First-principles data

triclinic Na16Si7O20(O2)2 (P1) by hybrid DFT (HSE06) => net magnetic moment μ 0.00 Bohr magnetons per atom